Simulation summary

Formula	Case	Method	Remark	Principal ¹⁷⁷Hf hyperfine value (smallest in size) [MHz]	Principal ¹⁷⁷Hf hyperfine value (middle in size) [MHz]	Principal ¹⁷⁷Hf hyperfine value (largest in size) [MHz]
baddeleyite-type HfO2	In-Zr pair (In_Hf–Zr_Hf), charge 0, spin 1/2, about C1 symmetry, nucleus: Hf with 7 O at 2.07 to 2.18 Å, 2.07 Å from the atom with the most spin	hybrid DFT (HSE06)	the isotropic part lacks core polarization	-20.7	-22.6	-23.3